r2SCAN+rVV10 predicts that ordered Hf0.2Ti0.8Te2 in C2/m, No. 12 has a volume of 28.0 Å³ per atom.